Simulation summary

formula; symmetry; method; V/N [Å³/atom]
YScInN₃; P3m1; PET-OMAD-S (machine-learned potential); 12.6